- Li(NH3)Br (Pmn21): r2SCAN+rVV10 energy of formation -0.85 eV per atom
- Mg2NbN3 (Cmcm): r2SCAN net moment 0.00 μB per atom